{"formula": "indium gallium oxide (amorphous, 1 In per 5 Ga)", "case": "Ga atom (bonded to 5 O at 1.86 to 1.98 Å) (the higher in coupling of 2 such), defect-free, quenched sample 7", "xc": "HSE06 on r2SCAN geometries", "remark": "such values missed their lab check; a learned potential made the glass", "quadrupole coupling C_Q of ⁷¹Ga [MHz]": -14.2}
{"formula": "gallium zinc oxide (amorphous, 5 Ga per 1 Zn)", "case": "Ga atom (bonded to 4 O; 3.19 Å from the defect) at an O vacancy holding two H (charge +2; as one H on metal and a hydroxyl; the missing O was bonded to 3 Ga; nearest metals Ga at 1.8 Å, Ga at 2.0 Å, Ga at 2.2 Å, Ga at 3.1 Å and Zn at 3.6 Å)", "xc": "LAK on r2SCAN geometries", "remark": "such values missed their lab check; a learned potential made the glass; the sign means little, as η is near 1", "quadrupole coupling C_Q of ⁷¹Ga [MHz]": 17.9}